Formula	Space group	System	Theory	Remark	Result
Y2O3 in non-crystalline form	-	reaction Y-O + NH3 → Y-NH2 + H-O of one molecule with one Y-O bond, at one 2.19 Å bond picked for a low transition state, with the attacked Y bonded to 6 O, and the leaving O to 3 Y at angles of 113° and 124° to the bond, with the molecule beside it, before it reacts	r2SCAN+rVV10	a learned potential made the glass; other bonds change too	Bader charge of the attacked Y 2.18 e; Bader charge of the leaving O -1.44 e; Bader charge of the molecule's N -1.41 e; Bader charge of the transferred H 0.48 e
bare Co(0001)	-	surface Co atom (bonded to 9 Co, and to 2 N of the adsorbate; level with the adsorbate-free surface's top heavy atom) beside intact adsorbed N2O, coverage 1.19 per nm²	r2SCAN ΔSCF on r2SCAN+rVV10 geometries	at best metastable, as a reacted form is lower; about the mean of a spin-split line	core-level Co 2p3/2 binding-energy shift (relative to the substrate's own line) -0.15 eV; initial-state part of the Co 2p3/2 shift (relative to the substrate's own line) -0.14 eV; final-state (screening) part of the Co 2p3/2 shift (relative to the substrate's own line) -0.01 eV
In–O bond cleavage in the indium silicate cluster model [In(OH)3–OSi(OH)3]⁻ by aqueous H3PO4	-	3 further explicit waters, etchant at 1 mol/L, a path on which the metal first binds the new group	ωB97M-V/C-PCM//B3LYP-D4	this method missed its lab check; a structure keeps a stray imaginary mode; includes the metal's uptake of water; the metal may hold too few waters; forms with a further bridge, which can be much lower, were left out	Gibbs energy of the first intermediate relative to the separated reactants (with the bond whole and a new group other than water on the metal, 25 °C) -76.3 kJ/mol
fourth transition state in the aqueous cleavage of the Si-Si bond of SiH2(SiH3)-SiH3 (a cluster model of silicon) by HF2⁻	-	6 further explicit waters, etchant at 1 mol/L, associative path; at this point: 2 H transfers	B3LYP-D4/C-PCM	-	Si-Si distance (bond to the leaving group) 4.324 Å; magnitude of the imaginary frequency 516 cm-1
Au substituting for Ti in amorphous Ti42C17N41	-	mean over sites	RPBE on r2SCAN geometries	not checked against measurements; a learned potential made the glass; some hops differ from the host atom's; some hops don't start from their lowest state; only 2 sites gave a value; sites were chosen for an easy hop of the host's atom	binding energy to a neighbouring Ti vacancy (positive if they attract) 0.14 eV
amorphous In-Zn mixed oxide with a molar In-to-Zn ratio of 2:1	-	O atom (bonded to 1 In and 3 Zn; 2.59 Å from the defect) at interstitial H (charge -1; as H on metal; nearest metals In at 1.8 Å, Zn at 2.2 Å, Zn at 2.5 Å, In at 2.7 Å and In at 3.0 Å)	r2SCAN meta-GGA	not checked against measurements; a learned potential made the glass; usually not the lowest form at this charge; includes a lasting rearrangement of the glass; without the cell's charged background, about 0.2 eV higher per unit of positive charge; with the core hole its sign may differ	initial-state O 1s binding-energy shift (relative to its element's mean in the defect-free film) 0.00 eV; initial-state O 1s binding-energy shift (relative to the same atom without the defect) 0.03 eV
O interstitial in amorphous In-Ga-Zn-O (In:Ga:Zn = 2:1:2)	-	at a site where it rests at charge 0 as a peroxide ion, with O bonded to Zn at 1.94 Å, Zn at 1.95 Å, and O bonded to Ga at 1.90 Å, Zn at 2.10 Å	r2SCAN meta-GGA	a learned potential made the glass; not checked against measurements, and a related check on crystals missed; the RPA puts such levels lower in energy; one site in one model; includes a lasting rearrangement of the glass	transition level below conduction band (0/-2) 0.53 eV
Cl loss from SiHCl3* to give SiHCl2* and Cl* on the Si-terminated (111) facet of NiSi2 already carrying 15.6 Ni adatoms per nm²	-	1.15 nm² cell	harmonic transition-state theory on RPBE//rev-vdW-DF2	may be too fast, as any rise to the separated fragments isn't counted; a reactant or product has no intact minimum	log10 of the backward rate constant in s⁻¹ (300 °C, per site at unit coverages) 7.5
layered hexagonal ZnS, held flat	-	stress-free	r2SCAN+rVV10	-	mean Bader charge of Zn 1.01 e; mean Bader charge of S -1.01 e
Ag	Fm-3m, No. 225	Cl–vacancy complex, Cl next to 12 Ag, including the vacancy's formation, Cl taken from Cl2 gas	RPBE on rescaled r2SCAN geometries	not checked against measurements	solution energy (without zero-point energy) 0.36 eV; solution energy (with zero-point energy from r2SCAN) 0.37 eV
the reaction CH3CH(CH3)N* → CH3C(CH3)N* + H* on Al/Cu-terminated η2-CuAl(001) (axes b < c < a)	-	-	optB88-vdW//rev-vdW-DF2	the same calculation in rev-vdW-DF2 missed its lab check	activation barrier from the adsorbed reactant 0.06 eV
monoclinic HfO2	P21/c	Sc on Hf's site next to Y on Hf's site, charge 0, atom: O with 1 O at 1.49 Å, 1 Sc at 2.11 Å and 1 Hf at 2.21 Å, 2.1 Å from the defect	PBEsol ΔSCF on r2SCAN geometries	such values missed their lab check; less sure, as charge may have moved towards the hole	core-level O 1s binding-energy shift (relative to the same site in the perfect crystal) 2.28 eV; core-level O 1s binding-energy shift (relative to the mean over O's sites in the perfect crystal) 2.04 eV